Simulation summary

[r2SCAN+rVV10] CsBaAsS4 (Pnma): mean Bader charge on cesium atoms = 0.83 e, mean Bader charge on barium atoms = 1.53 e, mean Bader charge on arsenic atoms = 1.19 e, mean Bader charge on sulfur atoms = -0.89 e